Computed values

## reduced-density amorphous InGaZnO4 (ρ = 5.53 g cm⁻³), O atom (neighbours Ga at 1.88 Å (which has 4 O), Zn at 1.96 Å (4 O), In at 2.40 Å (6 O), In at 2.41 Å (6 O)), undefected host, quenched structure no. 3, broadening width 1 eV, energies corrected to reproduce the experimental peak in ZnO
r2SCAN with half a core hole results
remark: not checked against measurements; a learned potential made the glass
peak cross-section of the O K-edge absorption (1st of 2 peaks): 1.06 Mb
peak cross-section of the O K-edge absorption (2nd of 2 peaks): 1.02 Mb

## amorphous indium gallium zinc oxide with an atomic ratio of In:Ga:Zn = 2:1:1, O atom (neighbours Ga at 1.84 Å (which has 3 O), In at 2.13 Å (6 O), In at 2.15 Å (6 O); 3.07 Å from the defect) at an O vacancy (charge 0; the missing O was bonded to 1 In, 1 Ga and 1 Zn; nearest metals Zn at 1.5 Å, Ga at 1.7 Å, In at 2.1 Å, Ga at 2.9 Å and Zn at 3.5 Å), spectral broadening 1 eV, measured ZnO peak used as the energy calibration standard
r2SCAN with a full core hole results
remark: not checked against measurements; a learned potential made the glass
peak cross-section of the O K-edge absorption (1st of 4 peaks): 0.98 Mb
peak cross-section of the O K-edge absorption (2nd of 4 peaks): 0.70 Mb
peak cross-section of the O K-edge absorption (3rd of 4 peaks): 0.79 Mb
peak cross-section of the O K-edge absorption (4th of 4 peaks): 0.46 Mb